r2SCAN gives Pb2Ge2Se2STe3 (Cm) (remark: doubtful: it includes the strain energy of another functional's geometry) an E_mix (ref. Pb2Ge2Se3Te3 and Pb2Ge2S3Te3, both Cm) of -9.196 meV atom⁻¹.